Computed values

compound  symmetry  system  theory  result
YSc4AlN6  No. 6  -  PBEsol  ΔEf -1.83 eV atom⁻¹
Fe2AsI  P4mm  sheet, 4 layers  LDA  magnetic moment per atom 1.25 μB per atom
Ru3Sb  Pm-3m  -  r2SCAN  DOS near EF (about ±0.4 eV) 1.525 states/eV per atom
ordered TaAs0.5P0.5 (100) surface  No. 44  film thickness 6.7 Å  PBEsol  surface energy γ 2.67 J m-2
ordered Zr0.5Hf0.5O2 (010) surface  No. 59  film thickness 5.3 Å  r2SCAN  surface energy γ 1.95 J m-2
magnesium aluminum hydride  No. 164  -  PBE+D3(BJ)  cell volume per atom 12.1 Å3/atom
Ba2ZrTiO6  No. 38  Ba_i^0, 30-atom simulation cell  PBEsol  largest host-atom relaxation distance 0.756 Å
Hf3Ti2CN4  R3m  -  PBE  cell parameter a 3.163 Å; c 38.31 Å
PbSiO4 (100) surface  No. 31  film thickness 6.0 Å  HSE06@PBE  CBM depth below vacuum 7.07 eV
Bi2Sb2STe5  No. 6  -  MACE-MPA-0+D3(BJ) (machine-learned potential)  lowest optical-branch frequency at the BZ center (negative for an imaginary mode) 42.10 cm-1
ordered PdGe0.5Si0.5 (100) surface  No. 31  film thickness 7.0 Å  PBE  DOS near EF (about ±0.2 eV) 0.375 states/eV per atom
ordered Sn0.5Ge0.5 (001) surface  No. 51  slab thickness 6.3 Å, H-passivated  r2SCAN  IP 5.12 eV
Li2Fe2PAs  P4mm  -  PBE  DOS near EF (about ±0.4 eV) 0.550 states/eV per atom
Ti3CoPd2Ge3  No. 38  -  LDA  calculated band gap 0.00 eV
B1 cadmium(II) oxide  -  Hg_Cd, substitution level 1/16  PBEsol  DOS near EF (about ±0.4 eV) 0.215 states/eV per atom
YHfZr2  No. 25  -  TPSS  calculated band gap 0.00 eV